Simulation summary

Formula, System, Functional, Result
MeOH adsorbed on α-cristobalite SiO2(101) with 4.9 F per nm², "molecular adsorbate, areal density 0.61 nm⁻²", r2SCAN+rVV10, shortest nonbonded distance from adsorbate O to surface Si 3.11 Å; largest change in C-O bond length on adsorption 0.008 Å; largest change in C-H bond length on adsorption -0.002 Å; largest change in O-H bond length on adsorption 0.002 Å
"MeOH adsorbed on Si(110), with one H on each top Si atom", "molecular adsorbate, areal density 0.80 nm⁻²", r2SCAN+rVV10, shortest nonbonded distance from adsorbate O to surface Si 3.26 Å; largest change in C-H bond length on adsorption 0.007 Å; largest change in O-H bond length on adsorption 0.002 Å; largest change in C-O bond length on adsorption 0.001 Å